[MACE-MPA-0 (machine-learned potential)] CoRh (#187), ε_biax = +1.5% in the (11-20) plane: E_strain = 7.581 meV per atom, mean in-plane stress σ∥ (positive = tensile) = 6.152 GPa
[DFT (LDA)] PtS2 (#164), ε_biax = -0.8% in the (0001) plane: E_strain = 1.804 meV per atom, mean in-plane stress σ∥ (positive = tensile) = -2.166 GPa
[DFT (LDA)] ZrTiO4 (Cmmm), +1.6% biaxial strain in the (100) plane, other dimensions held: E_strain = 10.60 meV per atom, mean in-plane stress σ∥ (positive = tensile) = 9.043 GPa
[MACE-MPA-0 (machine-learned potential)] AgTe3 (#229), under uniaxial strain of -0.75% in the [111] direction: E_strain = 0.158 meV per atom, uniaxial stress (+ tensile, − compressive) = -0.231 GPa
[DFT-PBE] InLa2O6Sc (#14), +2.25% shear deformation between [010] and [001]: E_strain = 1.410 meV per atom, shear stress σs = 1.438 GPa
[PET-OMat-S (machine-learned potential)] Co7Fe8Ni (#123), (001) biaxial strain, ε∥ = -3%, ε⊥ = 0: E_strain = 18.14 meV per atom, mean in-plane stress σ∥ (positive = tensile) = -4.998 GPa
[PET-MAD-S 1.6 (machine-learned potential)] LuNaSSe (I41md), +0.5% uniaxial strain along [110]: E_strain = 0.182 meV per atom, uniaxial stress (+ tensile, − compressive) = 0.494 GPa
[DFT (LDA)] NbBr4 (C2/m), +4.5% biaxial strain in the (100) plane: E_strain = 15.91 meV per atom, mean in-plane stress σ∥ (positive = tensile) = 1.999 GPa